Computed values

Formula & System & Method & Remark & Result \\
\hline
hydroxylated monoclinic HfO2(-111), with 2.3 terminal OH and 2.3 bridging OH per nm² & band of the symmetric Al-C stretch of CH2 bonded to Al and C (mixed with the Hf-O stretch of OH bonded to Al and Hf; one mode per cell) at the reacting site after the step O-H* + AlEt3 → O-AlEt2* + C2H6, 1.3 nm² cell & rev-vdW-DF2 & not checked against measurements; the product may have lower forms & integrated IR absorption intensity per cell, polarised along the surface normal 0.0 km/mol \\
β-Si$_3$N$_4$(0001) (OH: 6.0 nm⁻², NH: 6.0 nm⁻²) & band of the bend of OH bonded to Si (mixed with the antisymmetric Si-N stretch of NH bonded to two Si; Si-O stretch of OH bonded to Si; 9 modes per cell), in-plane cell area of 1.5 nm² & DFT-PBEsol & not checked against measurements; rough, from few k-points & IR band intensity per simulation cell (sum over both field directions parallel to the surface) 530 km/mol \\
a-SiO$_2$ surface at a coverage of 4.1 OH/nm² & band of the symmetric C-H stretch of CH3 bonded to N (one mode per cell) at the reacting site after the step (O)2Hf(NEtMe)2* + H2O → (O)2Hf(NEtMe)(OH)* + HNEtMe (earlier: Hf(NEtMe)4 binds at O-H and loses NEtMe as HNEtMe, then the grafted group loses NEtMe as HNEtMe to another O-H), in-plane cell area of 1.5 nm² & rev-vdW-DF2 & not checked against measurements; one small patch, and a learned potential made the glass; the product may have lower forms & integrated IR absorption intensity per cell, polarised along the surface normal 1.5 km/mol \\
a-InGaZnO$_4$ surface at a coverage of 6.9 OH/nm² & band of the bend of OH bonded to two Zn (the higher in wavenumber of 2 such; one mode per cell) at the reacting site before the step O-H* + O-WF5* → (O)2WF4* + HF (earlier: WF6 binds at O-H and loses F as HF), in-plane cell area of 1.2 nm² & DFT-PBEsol & not checked against measurements; one small patch, and a learned potential made the glass & integrated IR absorption intensity per cell, polarised along the surface normal 10 km/mol \\